First-principles data

Ag1 In2 La1 [#160], keeping the SrAgIn₂ lattice; WC; theoretical band gap 0.00 eV
Ba4 Cu1 Na1 O6 [#12]; DFT-PBEsol; theoretical band gap 1.02 eV
Hf1 Te6 Ti1 Zr1 [#156]; DFT (LDA); theoretical band gap 0.00 eV
As4 B3 Ga3 Sb2 [#156]; HISS+SOC; theoretical band gap 0.00 eV
KCuF2 [R-3m]; DFT (LDA); theoretical band gap 2.28 eV
C3 Ta1 Ti1 W1 [#156]; hybrid DFT (HSE06); theoretical band gap 0.00 eV
TlAsF6 [R-3], +3% biaxial strain in the (11-20) plane, other dimensions held; DFT-PBEsol; theoretical band gap 4.95 eV
Al1 Ba2 [#139]; DFT-PBEsol; theoretical band gap 0.00 eV